Calculated properties

| crystal | symmetry | system | experiment | method | result |
|---|---|---|---|---|---|
| zinc blende magnesium telluride | - | -4.5% strain applied along the [111] axis | - | mBJ | onset of strong absorption (10 per μm) 4.277 eV; reflectance at 589 nm 16.04 %; refractive index at 589 nm 2.336; extinction coefficient at 589 nm 0.000; refractive index at 193 nm 2.224; extinction coefficient at 193 nm 2.072 |
| Sc6TeO12 | R-3 | at 4 GPa | - | PBE0 | onset of strong absorption (10 per μm) 7.163 eV; reflectance at 589 nm 10.40 %; refractive index at 589 nm 1.952; extinction coefficient at 589 nm 0.000; refractive index at 193 nm 2.422; extinction coefficient at 193 nm 0.033 |
| cadmium diarsenide | I4_122 | +1% (110) biaxial strain | - | r²SCAN | onset of strong absorption (10 per μm) 1.806 eV; reflectance at 589 nm 43.45 %; refractive index at 589 nm 4.672; extinction coefficient at 589 nm 0.938; refractive index at 193 nm 1.228; extinction coefficient at 193 nm 2.216 |
| xenon | Im-3m | at a pressure of 0.5 GPa | Xe (solid, Fm-3m) at ambient pressure: refractive index 1.443 (at 546.1 nm, solid at the triple point) | HSE06+D3 | onset of strong absorption (10 per μm) 8.105 eV; reflectance at 589 nm 4.276 %; refractive index at 589 nm 1.521; extinction coefficient at 589 nm 0.000; refractive index at 193 nm 1.714; extinction coefficient at 193 nm 0.000 |
| Rb4NaLiB2P4 | Cm | - | - | evGW0@r2SCAN | onset of strong absorption (10 per μm) 3.505 eV; reflectance at 589 nm 14.70 %; refractive index at 589 nm 2.244; extinction coefficient at 589 nm 0.000; refractive index at 193 nm 1.860; extinction coefficient at 193 nm 1.091 |
| HgSb2SeSCl2 | Cm | - | - | r2SCANh | onset of strong absorption (10 per μm) 1.934 eV; reflectance at 589 nm 37.16 %; refractive index at 589 nm 3.934; extinction coefficient at 589 nm 0.836; refractive index at 193 nm 1.126; extinction coefficient at 193 nm 2.094 |
| CaCdMo2O8 | I-4 | - | - | SCAN | onset of strong absorption (10 per μm) 4.051 eV; reflectance at 589 nm 15.97 %; refractive index at 589 nm 2.331; extinction coefficient at 589 nm 0.000; refractive index at 193 nm 2.285; extinction coefficient at 193 nm 0.690 |
| montroydite (mercury oxide) | - | - | refractive index 2.37 (yellow) | r2SCAN+D3(BJ) | onset of strong absorption (10 per μm) 2.838 eV; reflectance at 589 nm 21.74 %; refractive index at 589 nm 2.723; refractive index at 193 nm 1.811; extinction coefficient at 193 nm 1.067 |